Within LDA on PBEsol geometries, site-exchange disorder in Al3Lu (space group Pm-3m, No. 221) (degree of long-range order η = 0.74, 1 for perfect order, 0 for a random alloy) is found to have a density of states at the Fermi level of 0.43 states/(eV atom) and an energy above the perfect crystal of 0.146 eV/atom.
A random distribution of Sc on the Al sublattice of Al2Sc (space group Fd-3m, No. 227) (concentration 9% on the aluminum sublattice, 5.9 per 100 sites overall) was studied in LDA on PBEsol geometries, where its density of states at the Fermi level equals 0.73 states/(eV atom).
Within RPBE on rescaled r²SCAN geometries, a free-standing (100) slab, 0.56 nm thick, of PtSi (space group Pnma, No. 62) (8 atomic layers thick, Si surface and Pt subsurface layers on each side, 0.96 Å apart before relaxation) is found to have a density of states at the Fermi level of 0.662 states/(eV atom).
A free-standing (110) slab, 2.28 nm thick, of Cu (space group Fm-3m, No. 225) (number of atomic layers N = 18) was studied in r2SCAN, where its density of states at the Fermi level equals 0.284 states/(eV atom).
An isolated [100] nanowire with a diameter of 1.5 nm, made of NiSi (space group Pnma, No. 62) (76 atoms/cell, cell formula Ni38Si38) was studied in PBEsol on rescaled r²SCAN geometries, where its density of states at the Fermi level equals 0.235 states/(eV atom).
A free-standing (111) slab, 0.67 nm thick, of Ir (space group Fm-3m, No. 225) (3-atomic-layer slab, ordered N adsorption on the top side at a coverage of 7.8 × 10¹⁴ atoms/cm²) was studied in PBEsol + non-self-consistent spin-orbit coupling on rescaled r²SCAN geometries, where its density of states at the Fermi level (per atom of the conductor) equals 1.05 states/(eV atom).
Within r2SCAN, a free-standing (110) slab, 0.68 nm thick, of WSi2 (space group I4/mmm, No. 139) (3-atomic-layer slab, ordered H adsorption on the top side at a coverage of 5.6 × 10¹⁴ atoms/cm²) is found to have a density of states at the Fermi level (per atom of the conductor) of 0.628 states/(eV atom).
Within RPBE on rescaled r²SCAN geometries, an isolated [100] nanowire with a diameter of 1.29 nm, made of NiAl (space group Pm-3m, No. 221) (32 atoms/cell, cell formula Al16Ni16) is found to have a density of states at the Fermi level of 0.522 states/(eV atom).
An isolated [100] nanowire with a diameter of 1.06 nm, made of Ta (space group Im-3m, No. 229) (16 atoms per period) was studied in RPBE on rescaled r²SCAN geometries (remark: run without spin, though it may be magnetic), where its density of states at the Fermi level equals 1.45 states/(eV atom).
Within LDA on PBEsol geometries, randomly placed Hf vacancies in HfN (space group Fm-3m) (12.0 per 100 lattice sites, or 24% of the Hf sites) is found to have a density of states at the Fermi level of 0.077 states/(eV atom).
Within r2SCAN, a free-standing 1.02 nm thick (100) film of RuSi (space group Pm-3m) (7 atomic layers, both faces Si-terminated) (remark: magnetic here, unlike the bulk, perhaps spuriously; functionals differ widely on its moments) is found to have a density of states at the Fermi level of 0.307 states/(eV atom).
Within LDA on PBEsol geometries, hydrogen atoms inserted at random interstitial positions in IrAl (space group Pm-3m, No. 221) (2.8 defects per 100 lattice sites) is found to have a density of states at the Fermi level of 0.28 states/(eV atom).
An isolated [110] nanowire with a diameter of 0.61 nm, made of Al3Ti (space group I4/mmm, No. 139) (D022 structure, 10 atoms per repeat, as Al7Ti3) was studied in PBEsol on rescaled r²SCAN geometries, where its density of states at the Fermi level equals 0.915 states/(eV atom).
Antisite disorder in TiSi2 (space group Fddd) (long-range order parameter 0.74, where 1 is ordered and 0 random) was studied in LDA on PBEsol geometries, where its density of states at the Fermi level equals 0.47 states/(eV atom) and its energy above the perfect crystal equals 0.208 eV/atom.
Randomly placed Si vacancies in TiSi (space group Pnma) (3.1 per 100 lattice sites, or 6% of the Si sites) was studied in r²SCAN on PBEsol geometries, where its density of states at the Fermi level equals 0.52 states/(eV atom).
Within r2SCAN, a free-standing (0001) slab, 0.8 nm thick, of MoP (space group P-6m2, No. 187) (5 atomic layers, Mo-terminated on both sides, ordered N adlayer of 5.5 atoms/nm² on the top surface) is found to have a density of states at the Fermi level (per atom of the conductor) of 0.648 states/(eV atom).